non-crystalline SiO2 with 4.1 surface OH groups per square nanometer, reaction Ru(tmm)(CO)3 → Ru(tmm)(CO)2* + CO (Ru(tmm)(CO)3 = tricarbonyl(trimethylenemethane)ruthenium) at a full inhibitor layer of acetic acid (bound by AcOH + OH* → C2H3O2* + H2O; 3.4 per nm²), in-plane cell area 1.45 nm²; optB88-vdW//r2SCAN+rVV10 (remark: not checked against measurements; from a constrained structure, not a true saddle; one patch of a glass that a learned potential made; the constraint may raise the top; the slab has a lower form); transition-state energy (relative to the separated reactants) 1.22 eV; activation barrier (from the adsorbed state) 2.02 eV; shift of the transition-state energy by the inhibitor (inhibited less uninhibited surface, each at its best site) 0.51 eV